* Sr2TaNbO6 [Fm-3m]: DFT-r2SCAN optical absorption per unit volume of a small spherical particle in water between 400 and 700 nm 20 μm²/μm³, optical absorption per unit volume of a small spherical particle in water between 700 and 1350 nm 47 μm²/μm³
* TiVCP [P63mc]: DFT-r2SCAN optical absorption per unit volume of a small spherical particle in water between 400 and 700 nm 13 μm²/μm³, optical absorption per unit volume of a small spherical particle in water between 700 and 1350 nm 4.7 μm²/μm³
* K4NaZn3F12 [Im-3m]: DFT-r2SCAN optical absorption per unit volume of a small spherical particle in water between 400 and 700 nm 3.5 μm²/μm³, optical absorption per unit volume of a small spherical particle in water between 700 and 1350 nm 2.9 μm²/μm³
* Ca2Pd5Zn12 [R-3m]: DFT-r2SCAN optical absorption per unit volume of a small spherical particle in water between 400 and 700 nm 22 μm²/μm³, optical absorption per unit volume of a small spherical particle in water between 700 and 1350 nm 3.0 μm²/μm³
* Mg2PdAu [Fm-3m]: DFT-r2SCAN optical absorption per unit volume of a small spherical particle in water between 400 and 700 nm 24 μm²/μm³, optical absorption per unit volume of a small spherical particle in water between 700 and 1350 nm 1.4 μm²/μm³
* AuSb2 [Pnnm]: r2SCAN+rVV10 optical absorption per unit volume of a small spherical particle in water between 400 and 700 nm 12 μm²/μm³, optical absorption per unit volume of a small spherical particle in water between 700 and 1350 nm 4.0 μm²/μm³
* La2Au6Al3 [R-3c]: DFT-r2SCAN optical absorption per unit volume of a small spherical particle in water between 400 and 700 nm 19 μm²/μm³, optical absorption per unit volume of a small spherical particle in water between 700 and 1350 nm 5.3 μm²/μm³
* Pt2NiAl [Cmmm]: DFT-r2SCAN optical absorption per unit volume of a small spherical particle in water between 400 and 700 nm 15 μm²/μm³, optical absorption per unit volume of a small spherical particle in water between 700 and 1350 nm 4.5 μm²/μm³
* Ca2NiGa3 [P63/mmc]: DFT-r2SCAN optical absorption per unit volume of a small spherical particle in water between 400 and 700 nm 15 μm²/μm³, optical absorption per unit volume of a small spherical particle in water between 700 and 1350 nm 5.2 μm²/μm³
* Ag4Zn5Al2 [P2/m]: DFT-r2SCAN optical absorption per unit volume of a small spherical particle in water between 400 and 700 nm 8.5 μm²/μm³, optical absorption per unit volume of a small spherical particle in water between 700 and 1350 nm 3.3 μm²/μm³
* Te2Se [P63/mmc]: r2SCAN+rVV10 optical absorption per unit volume of a small spherical particle in water between 400 and 700 nm 8.9 μm²/μm³, optical absorption per unit volume of a small spherical particle in water between 700 and 1350 nm 1.7 μm²/μm³
* Heusler PrAg2In: DFT-r2SCAN optical absorption per unit volume of a small spherical particle in water between 400 and 700 nm 17 μm²/μm³, optical absorption per unit volume of a small spherical particle in water between 700 and 1350 nm 6.2 μm²/μm³
* Sc2Ru2C3 [C2/m]: DFT-r2SCAN optical absorption per unit volume of a small spherical particle in water between 400 and 700 nm 16 μm²/μm³, optical absorption per unit volume of a small spherical particle in water between 700 and 1350 nm 6.9 μm²/μm³
* LaNiRh2B [P4/mmm]: DFT-r2SCAN optical absorption per unit volume of a small spherical particle in water between 400 and 700 nm 12 μm²/μm³, optical absorption per unit volume of a small spherical particle in water between 700 and 1350 nm 2.8 μm²/μm³
* Ba4AuSe3 [Pm-3m]: r2SCAN+rVV10 optical absorption per unit volume of a small spherical particle in water between 400 and 700 nm 2.3 μm²/μm³, optical absorption per unit volume of a small spherical particle in water between 700 and 1350 nm 0.81 μm²/μm³
* V12AlAs3 [Pmmm]: DFT-r2SCAN optical absorption per unit volume of a small spherical particle in water between 400 and 700 nm 9.7 μm²/μm³, optical absorption per unit volume of a small spherical particle in water between 700 and 1350 nm 3.3 μm²/μm³
* AuZn3Ga [P21]: DFT-r2SCAN optical absorption per unit volume of a small spherical particle in water between 400 and 700 nm 7.9 μm²/μm³, optical absorption per unit volume of a small spherical particle in water between 700 and 1350 nm 2.5 μm²/μm³
* La2RhIr4B4 [Fmmm]: DFT-r2SCAN optical absorption per unit volume of a small spherical particle in water between 400 and 700 nm 13 μm²/μm³, optical absorption per unit volume of a small spherical particle in water between 700 and 1350 nm 4.2 μm²/μm³
* SrAu7In2Si2 [C2/m]: DFT-r2SCAN optical absorption per unit volume of a small spherical particle in water between 400 and 700 nm 17 μm²/μm³, optical absorption per unit volume of a small spherical particle in water between 700 and 1350 nm 4.4 μm²/μm³
* Mg4Ag2Au3 [C2/m]: DFT-r2SCAN optical absorption per unit volume of a small spherical particle in water between 400 and 700 nm 16 μm²/μm³, optical absorption per unit volume of a small spherical particle in water between 700 and 1350 nm 2.0 μm²/μm³
* Y3Cu4P4O2 [I4/mmm]: DFT-r2SCAN optical absorption per unit volume of a small spherical particle in water between 400 and 700 nm 10 μm²/μm³, optical absorption per unit volume of a small spherical particle in water between 700 and 1350 nm 8.5 μm²/μm³
* Sc4Ni2Sn5 [P2/m]: DFT-r2SCAN optical absorption per unit volume of a small spherical particle in water between 400 and 700 nm 14 μm²/μm³, optical absorption per unit volume of a small spherical particle in water between 700 and 1350 nm 4.2 μm²/μm³
* La2Pt4Zn3Ge [P-4m2]: DFT-r2SCAN optical absorption per unit volume of a small spherical particle in water between 400 and 700 nm 19 μm²/μm³, optical absorption per unit volume of a small spherical particle in water between 700 and 1350 nm 5.6 μm²/μm³
* Hf2CuAl [P4/mmm]: DFT-r2SCAN optical absorption per unit volume of a small spherical particle in water between 400 and 700 nm 17 μm²/μm³, optical absorption per unit volume of a small spherical particle in water between 700 and 1350 nm 4.7 μm²/μm³
* NiSnAs [Pmn21]: DFT-r2SCAN optical absorption per unit volume of a small spherical particle in water between 400 and 700 nm 10 μm²/μm³, optical absorption per unit volume of a small spherical particle in water between 700 and 1350 nm 3.7 μm²/μm³
* Ag3Au8In2 [Cmmm]: DFT-r2SCAN optical absorption per unit volume of a small spherical particle in water between 400 and 700 nm 26 μm²/μm³, optical absorption per unit volume of a small spherical particle in water between 700 and 1350 nm 2.4 μm²/μm³
* PrGeSi [Imma]: DFT-r2SCAN optical absorption per unit volume of a small spherical particle in water between 400 and 700 nm 16 μm²/μm³, optical absorption per unit volume of a small spherical particle in water between 700 and 1350 nm 4.3 μm²/μm³
* BaCuP2 [P2/m]: DFT-r2SCAN optical absorption per unit volume of a small spherical particle in water between 400 and 700 nm 16 μm²/μm³, optical absorption per unit volume of a small spherical particle in water between 700 and 1350 nm 7.4 μm²/μm³
* Ba3Ge5 [Cmcm]: DFT-r2SCAN optical absorption per unit volume of a small spherical particle in water between 400 and 700 nm 12 μm²/μm³, optical absorption per unit volume of a small spherical particle in water between 700 and 1350 nm 7.0 μm²/μm³
* Zr4N3 [I4/mmm]: DFT-r2SCAN optical absorption per unit volume of a small spherical particle in water between 400 and 700 nm 21 μm²/μm³, optical absorption per unit volume of a small spherical particle in water between 700 and 1350 nm 5.3 μm²/μm³
* Mg3Ni2Sn3 [Cmcm]: DFT-r2SCAN optical absorption per unit volume of a small spherical particle in water between 400 and 700 nm 14 μm²/μm³, optical absorption per unit volume of a small spherical particle in water between 700 and 1350 nm 5.4 μm²/μm³
* YIrH3 [Cmcm]: DFT-r2SCAN optical absorption per unit volume of a small spherical particle in water between 400 and 700 nm 17 μm²/μm³, optical absorption per unit volume of a small spherical particle in water between 700 and 1350 nm 1.4 μm²/μm³